| formula | symmetry | theory | result |
|---|---|---|---|
| C16H18N2O3S | P-1 | r2SCAN+rVV10 | mean Bader charge on carbon atoms 0.25 e; mean Bader charge on hydrogen atoms 0.05 e; mean Bader charge on oxygen atoms -1.19 e; mean Bader charge on nitrogen atoms -0.82 e; mean Bader charge on sulfur atoms 0.18 e |
| CaScAs | I4/mmm | r2SCAN | average Bader volume per Ca atom 15.2 Å³; average Bader volume per Sc atom 17.3 Å³; average Bader volume per As atom 38.9 Å³ |